r2SCAN ΔSCF on r2SCAN+rVV10 geometries gives a surface Si atom (bonded to 3 Si, and to N of the adsorbate; 1.4 Å below the adsorbate-free surface's top heavy atom) beside reacted HfCp(NMe2)3 (split into C9H17FHfN2 (with F from the slab, with no bond to the surface) and C2H6N (on Si)) on 2×1-reconstructed Si(100) slab with both atoms of every dimer singly F-terminated (adsorbate coverage of 0.85 per nm²) (remark: its lab check passed, but had no case like this; other products may be lower) an initial-state Si 2p3/2 chemical shift referenced to the substrate signal of 0.07 eV. r2SCAN ΔSCF on r2SCAN+rVV10 geometries predicts that a Si atom (in C3H9ClSbSiTe; bonded to 3 C and Te) of the adsorbed product of the step O-SbCl2* + Te(SiMe3)2 → O-SbCl(Te(SiMe3))* + SiMe3Cl (earlier: SbCl3 binds at O-H and loses Cl as HCl) on α-cristobalite SiO2(101) surface with 4.9 single silanol groups per nm² (adsorbate coverage of 0.61 per nm²) (remark: its lab check passed, but had no case like this; the product may have lower forms) has an initial-state Si 2p3/2 chemical shift referenced to the substrate signal of -1.92 eV.